Computed values

When Th3P4-type La$_3$S$_4$ is calculated with r2SCAN meta-GGA, the ε$_2$^inter(3 eV) is 1.5 and the ε$_2$^inter(5 eV) is 8.5.

When YSc$_2$Pd$_2$ (space group P4/mbm) is calculated with r2SCAN meta-GGA, the average net Bader charge per Y atom is 1.06 e, the average net Bader charge per Sc atom is 1.49 e and the average net Bader charge per Pd atom is -2.02 e.

We ran r2SCAN meta-GGA on Mg$_8$In$_2$Sb (space group C2/m) and found that its second-order elastic constant C$_{44}$ is 22.4 GPa, its second-order elastic constant C$_{55}$ is 15.9 GPa, its second-order elastic constant C$_{66}$ is 21.0 GPa, its second-order elastic constant C$_{15}$ is 2.3 GPa, its second-order elastic constant C$_{25}$ is -0.4 GPa and its second-order elastic constant C$_{35}$ is -1.1 GPa.

When C$_4$H$_{11}$GaN$_2$S$_2$ (space group P2$_1$/c) is calculated with r2SCAN+rVV10, the N 2p orbital occupancy per atom is 3.5, the N 2p-band center vs. VBM (occupied states) is -6.20 eV, the H 1s orbital occupancy per atom is 0.6, the H 1s-band center vs. VBM (occupied states) is -6.09 eV, the Ga 4s orbital occupancy per atom is 0.9 and the Ga 4s-band center vs. VBM (occupied states) is -6.78 eV.

We ran r2SCAN meta-GGA on TaNb$_2$ (space group I4/mmm) and found that its ρλ product along the least favorable axis is 5.64 ×10⁻¹⁶ Ω m².

When Ba$_2$ThPuS$_6$ (space group P2$_1$/c) is calculated with r2SCAN+rVV10, the electric field gradient V$_{zz}$ at Ba is -4.95 ×10²¹ V/m², the η of the EFG at Ba is 0.07, the absolute value of eQV_zz/h at the barium nucleus is 28.2 MHz, the highest Ba NQR frequency is 14.1 MHz, the electric field gradient V$_{zz}$ at Th is -4.20 ×10²¹ V/m² and the η of the EFG at Th is 0.61.

We ran HSE06 hybrid DFT on HgAl$_2$Te$_4$ (space group I$\bar{4}$) and found that its theoretical VBM–CBM gap is 1.96 eV.

We ran r2SCAN meta-GGA on Ba$_3$Pt$_2$Sn$_3$ (space group Cmcm) and found that its bare conduction-electron plasma energy E$_p$ is 2.77 eV, its lowest bare plasma energy over all polarisations is 1.73 eV, its lowest bulk plasmon energy is 10.96 eV, its solar absorptivity of the opaque material is 51 %, its visible light transmission (VLT) through a 10 nm film is 37 % and its energy width ΔE of the hyperbolic window is 0.00 eV.

We ran r2SCAN+rVV10 on Ta$_4$MoSe$_{10}$ (space group R3m) and found that its average net Bader charge per Ta atom is 1.63 e, its average net Bader charge per Mo atom is 1.10 e and its average net Bader charge per Se atom is -0.76 e.

When AlSCl (space group Pca2$_1$) is calculated with HSE06 hybrid DFT, the theoretical VBM–CBM gap is 5.65 eV.

When AgNb$_2$Te$_4$ (space group Pm) is calculated with r2SCAN+rVV10, the density of states at the Fermi level is 0.43 per eV per atom.

We ran r2SCAN meta-GGA on ZrCu$_4$Au (space group F$\bar{4}$3m) and found that its theoretical VBM–CBM gap is 0.00 eV.

When TaVCo (space group Imma) is calculated with r2SCAN meta-GGA, the largest spin magnetic moment in an atom-centered sphere is 0.74 μ_B, the average spin splitting in the highest 1 eV of occupied states is 0.065 eV, the avg. spin splitting (CBM to CBM + 1 eV) is 0.086 eV and the energy by which the best altermagnetic configuration is favored over the best non-altermagnetic one is 1.2 meV per magnetic atom.

When Ba$_2$InZrTe$_5$ (space group Cmc2$_1$) is calculated with r2SCAN+rVV10, the average volume of barium atoms by Bader partitioning is 28.4 Å3, the average volume of indium atoms by Bader partitioning is 23.1 Å3, the average volume of zirconium atoms by Bader partitioning is 17.7 Å3 and the average volume of tellurium atoms by Bader partitioning is 43.7 Å3.

We ran r2SCAN meta-GGA on Ca$_4$CoNi$_2$C$_5$ (space group C2/m) and found that its mean-field critical temperature is 684 K and its Curie–Weiss temperature is -744 K.

When CuIn2PSe2 (space group I-4m2) is calculated with r2SCAN+rVV10, the bandgap pressure coefficient α$_P$ is 55.9 meV/GPa, the theoretical volume deformation potential of the band gap a$_V$ is -3.71 eV, the theoretical derivative of the smallest direct gap with respect to ln V is -3.71 eV and the K is 66.3 GPa.